DFT results

Within AFQMC on cohesion (against r2SCAN+rVV10), BeK2S2 [#72] is found to have a ΔE_coh (AFQMC − DFT) of -0.11 eV atom⁻¹. Within HSE06, RbTmW2O8 [P-3m1] (remark: 4f levels left out) is found to have a theoretical band-gap energy of 6.28 eV.